1. Ga11RuSe30 (P1): r2SCAN+rVV10 volume per atom 24.9 Å³ per atom
2. BaPt2Al5 (Immm): r2SCAN meta-GGA calculated energy gap 0.00 eV
3. InAsO4 (Pbcn): r2SCAN meta-GGA net magnetization 0.00 μB per atom
4. AgSn2As3 (Cc): r2SCAN+rVV10 degree of elongation of the equilibrium particle shape 1.1, degree of sphericity of the equilibrium crystal habit 0.96
5. NdCd (Pm-3m): r2SCAN meta-GGA (remark: 4f moments left out) net magnetization 0.26 μB per atom
6. alpha-Ga2O3: r2SCAN+rVV10 calculated density 6.50 g cm⁻³, E_hull (compound itself excluded from the hull) 6 meV per atom, atomisation energy per atom 5.06 eV per atom [measured: density = 6.4762 g/cm³ (α (corundum type), 297 K, X-ray density); Ga2O3 (C2/m): cohesive energy = 4.94 eV per atom (heats of formation)]
7. Ru16AuSi15(111) surface (Fm-3m): r2SCAN meta-GGA specific surface energy 2.01 J m⁻²
8. Al2SeO6 (P4_2/mnm): r2SCAN+rVV10 calculated density 4.78 g cm⁻³, E_hull (compound itself excluded from the hull) 9 meV per atom, atomisation energy per atom 5.19 eV per atom
9. La3GaO6 (Cmc2_1): a learned potential, on slabs that it relaxed and DFT didn't average surface energy of the equilibrium crystal shape from slabs relaxed with a machine-learned potential rather than DFT 1.18 J m⁻², area fraction of the dominant facet family in the Wulff shape (MLIP-relaxed slabs, no DFT relaxation) 46 %, flatness of the Wulff construction from slabs optimized with a machine-learned interatomic potential and not with DFT 1.14, elongation of the Wulff construction from slabs optimized with a machine learning interatomic potential but not with DFT 1.139, sphericity of the equilibrium crystal shape from slabs relaxed with a machine-learning potential rather than DFT 0.92
10. Sc3AlSi2 (Immm): r2SCAN meta-GGA volume per atom 18.8 Å³ per atom
11. BaBi4O9 (Cmc2_1): r2SCAN meta-GGA rigidity modulus 44 GPa, Young's modulus E 104 GPa
12. fcc Pt(211) surface: r2SCAN+rVV10 specific surface energy 2.31 J m⁻² [measured: Pt (Fm-3m): mean surface energy = 2.28 J/m² (solid at melting point)]
13. Mn3Ni9Ga3Al (P4/mmm): r2SCAN meta-GGA volume per atom 11.8 Å³ per atom
14. Cu2BeGeTe4 (I-4): HSE06 hybrid DFT calculated energy gap 0.79 eV
15. Sr8Bi11TaO38 (P2): r2SCANh volume per atom 15.6 Å³ per atom
16. Ca3AlAs3 (Pnma): r2SCANh net magnetization 0.00 μB per atom